First-principles data

formula  space group  system  theory  remark  net spin moment [μB per atom]
cubic TaCrSrBaO6  F-43m  at 8 gigapascals  PBEsol  not the ground state  0.30
rhombohedral SnGeMoSiO6  R3  -  PBEsol+SOC  -  0.20